Simulation summary

Formula & Space group & System & Functional & Remark & Result & lab value \\
\hline
YBiAsI3 & P3 & - & r2SCAN+rVV10 & - & volume per atom 41.3 Å³ per atom & - \\
Hf2ZrO6 & Pca21 & - & r2SCAN & without LO-TO splitting & top zone-centre optical mode 736 cm^-1 & - \\
MgNiO2 & R-3m & - & r2SCAN+U & - & heat of formation -2.14 eV/atom & - \\
NiTe3 & P-3m1 & (02-21) surface, no spin & r2SCAN+rVV10 & - & E_vac − E_F 5.02 eV & - \\
CsSc16Hf6Te36 & P2/m & - & r2SCAN+rVV10 & - & elongation of the equilibrium crystal shape 1.01; area fraction of the dominant facet family in the Wulff shape 74 % & - \\
Pd2AuPb(111) slab & P4/mmm & - & r2SCAN & - & E_vac − E_F 4.38 eV & - \\
Ba2Sr2Hf3Nb4O15 & P4/mbm & - & r2SCAN & - & heat of formation -3.24 eV/atom & - \\
AgCl & Cmcm & - & rev-vdW-DF2 & - & ρ 4.69 g/cc; E_compound − E_competing phases 122 meV/atom & AgCl (face centered cubic, Fm-3m): density = 5.56 g/cm³ \\